First-principles data

We ran PBEsol+D3(BJ) on a v$_{Ga}$ (q = 0) center (site 1 of 4) in rhombohedral As$_{5}$BGa$_{4}$ (space group R3m, #160) (40-atom cell, from the pure elements) (remark: doubtful: it includes the strain energy of another functional's geometry) and found that its formation enthalpy is 2.68 eV.
We ran PET-MAD-S 1.6 (machine-learned potential) on orthorhombic GaPt$_{3}$Zn$_{2}$Zr$_{3}$ (space group Amm2, #38) (remark: doubtful: the cell and its end members may not have kept one structure) and found that its E$_{mix}$ (ref. ZrPtGa and ZrPtZn, both P$\bar{6}$2m) is -3.401 meV/atom.
We ran HSE03 on tetragonal Al$_{3}$N$_{4}$Ti (100) (space group I4/mmm, #139) (8.2 Å film) and found that its calculated E$_{g}$ is 0.00 eV.
When LaPdAuAg (space group R3m) is calculated with PET-OMat-S (machine-learned potential), the mean atomic volume is 22.6 Å3/atom.